Computed values

A surface O atom (bonded to Zr, and to Ti of the adsorbate; accepting an H bond from O; 0.4 Å above the adsorbate-free surface's top heavy atom) beside the adsorbed product of the step O-H* + Ti(NMe2)4 → O-Ti(NMe2)3* + HNMe2 on ZrO2(-111) (monoclinic, hydroxylated, bridging OH at 4.5 nm⁻²) (coverage 0.75 per nm²) was studied in r2SCAN+rVV10 (remark: the product may have lower forms), where its oxygen–zirconium bond length equals 2.10 Å, its distance from surface O to the bonded Ti atom of the adsorbate equals 1.76 Å and its r(H···A) as hydrogen-bond acceptor from O–H equals 2.12 Å.